When Al substituting for Cu at the coincidence interface of Al-terminated θ-CuAl2(001) with Ta-terminated WC-type TaN(0001) (substituting for Cu 3.2 Å from the interface plane, one antisite atom per 1.08 nm², matched at 3:15 surface cells, rotated by 15°, TaN strained by 0.1% and -3.7%) is calculated with r2SCAN (remark: not checked against measurements; an idealized interface, with no sites tried inside the TaN; the antisite atom relaxes over 1 Å off that site), the E_seg relative to a substitutional site in bulk CuAl₂ (negative if bound) is 0.07 eV.

When MoBr₄ at Si-terminated MoSi₂(112) (tetragonal polymorph) precovered by 6.5 CH₃ per nm² (slab cell with a surface area of 1.24 nm²) is calculated with rev-vdW-DF2 (remark: this method missed its lab check on clean surfaces; the surface itself rearranges; the layer rearranges into a higher form than its reference, and a lower one may exist; an adsorbed state may be short-lived; it may split as it lands; the layer has a lower arrangement that the search missed; may include a further rebuilding of the surface; it binds differently on the clean surface), the adsorption energy relative to that on the clean surface (positive = destabilized) is 2.87 eV.

We ran PBEsol on HSE06 geometries on the (N_{O}–Hᵢ) defect complex in magnesium oxide (MgO) (Fm3̄m) (charge -1, spin 1/2, about Cs symmetry, nucleus: O with 1 H at 1.92 Å and 6 Mg at 2.04 to 2.25 Å, 1.92 Å from the atom with the most spin) (remark: this charge is never the stable one) and found that its isotropic part of the ¹⁷O hyperfine tensor is -84.4 MHz, its A_dip(¹⁷O) (A∥ = A_iso + 2A_dip) is -18.5 MHz, its electric quadrupole interaction constant eQV_zz/h of O-17 is -0.46 MHz and its local spin population from Voronoi analysis is 0.116 electrons.

We ran r2SCAN on HSE06 geometries on a Sr_{Hf} center in HZO (HfZrO₄) (Pc) (polar orthorhombic phase, Hf and Zr in alternate (001) planes, charge -1, spin 1/2, about C1 symmetry, nucleus: Zr with 7 O at 2.01 to 2.35 Å, 2.1 Å from the atom with the most spin) (remark: this charge is never the stable one; the isotropic part is numerically unsure by about 3 MHz; the isotropic part lacks core polarization; in a test radical the isotropic part was over 25% off the all-electron value) and found that its a_iso(⁹¹Zr) is 12.1 MHz.

When wurtzite GaN doped with 8.33% In on the cation sites (biaxially strained (0%) (0001) film, single Ga₄₄In₄N₄₈ SQS, coherent polarization reversal through the layered hexagonal phase) is calculated with r2SCAN (remark: not checked against measurements), the energy barrier for polarization reversal is 558.1 meV per formula unit, the energy difference between the reversed and initial states at fixed dopant positions is 0.0 meV per formula unit and the spontaneous polarization Ps (half the switched charge along c) is 130.7 μC/cm2.

When the reaction O-H* + Zr(NMe2)4 → O-Zr(NMe2)3* + HNMe2 (first ligand exchange) on chlorinated α-Al₂O₃(0001), with 5.1 terminal Cl and 5.1 bridging OH per nm² (in-plane supercell area 1.37 nm²) is calculated with HSE06-D3(BJ)//r2SCAN+rVV10 (remark: not checked against measurements), the energy of adsorption before reaction, with negative values for bound states is -1.37 eV, the reaction energy from separated reactants to separated products, best site found is -1.19 eV and the reaction energy to the adsorbed product state, referenced to the separated reactants, before desorption is 0.84 eV.

We ran DD-PBE0 on HSE06 geometries on Ir on Hf's site in monoclinic HfO2 (P21/c) (charge 0, spin 1/2, about C1 symmetry, nucleus: O with 1 Ir at 1.97 Å and 2 Hf at 2.07 to 2.09 Å, 1.97 Å from the atom with the most spin) and found that its isotropic part of the ¹⁷O hyperfine tensor is -2.35 MHz, its A_dip(¹⁷O) (A∥ = A_iso + 2A_dip) is -5.18 MHz, its electric quadrupole interaction constant eQV_zz/h of O-17 is -5.63 MHz and its local spin population from Voronoi analysis is 0.022 electrons.

We ran ωB97X-D3(BJ) on the entrance-channel complex of the gas-phase GeCl₂(OH)₂ + H₂O → GeCl(OH)₃ + HCl protolysis (2S+1 = 1) and found that its ΔS(298 K, 1 bar) relative to separated reactants is -132.9 J/(mol K) and its Hirshfeld fragment charge (first reactant) is -0.06 e.

When a Zn atom (bonded to 4 O; 2.97 Å from the defect) at an O vacancy with one H 2.2 Å away (charge -1; as H on metal; the missing O was bonded to 1 Ga and 2 Zn; the metals nearest to the vacant site are Zn at 1.6 Å, Ga at 1.7 Å, Zn at 1.7 Å, Zn at 2.7 Å and Zn at 3.3 Å) in InGaZnO₄ (amorphous) is calculated with r2SCAN (remark: such values missed their lab check; a learned potential made the glass; it may ionize in a larger cell; metals trap two of the electrons, and in HSE06 such forms are almost never as stable as charge +1), the ⁶⁷Zn quadrupolar coupling constant C_Q is 22.2 MHz and the EFG asymmetry parameter η is 0.80.

When K on Al's site in wurtzite AlN (P63mc) (net spin 0 μB at charge +2 and 1 μB at charge +1) is calculated with HISS (remark: the spin is unsure; may be a broken-symmetry spin state; this method missed its lab check), the (+2/+1) charge transition level above the VBM is 1.08 eV and the (+2/+1) charge transition level below the CBM is 5.53 eV.

When an As_{Zn} center in zinc-blende ZnSe (defect charge of +1) is calculated with r2SCAN, the off-center displacement of As is 0.00 Å.

We ran optB86b-vdW on r2SCAN geometries on a Si_{Al} center in AlMo₃ (Pm3̄n) (remark: not checked against measurements) and found that its Si impurity formation energy, referenced to bulk Si and bulk Al is -0.32 eV.